DFT results

| formula | system | functional | result |
|---|---|---|---|
| wurtzite AlN | Mo(Al), charge q = +1, electron spin 1, symmetry ≈ C_3v | hybrid DFT (HSE06) | total net spin on aluminum atoms 0.12 electrons; total net spin on molybdenum atoms 1.56 electrons; total net spin on nitrogen atoms 0.32 electrons |
| corundum (Al2O3) | W(i), Q = +2, S = 1, ~S6 | r2SCAN on HSE06 geometries | total net spin on aluminum atoms 0.05 electrons; total net spin on oxygen atoms 0.52 electrons; total net spin on tungsten atoms 1.43 electrons |